DFT results

Crystal & Space group & Functional & Result \\
\hline
orthorhombic PbCo6Fe5 & Immm & r²SCAN & formation energy from the elements -0.04 eV atom⁻¹ \\
cubic SnCoIrMn & F-43m & HSE12s & magnetization M 1.46 μB/atom \\